{"formula": "silicon", "case": "vacancy neighboring the H interstitial, charge 0, spin 1/2, about Cs symmetry, nucleus: Si with 3 Si at 2.34 Å, with the most spin", "xc": "r2SCAN on HSE06 geometries", "remark": "the isotropic part lacks core polarization", "isotropic ²⁹Si hyperfine coupling a [MHz]": -324, "axial ²⁹Si hyperfine coupling b (A∥ = a + 2b) [MHz]": -58.0}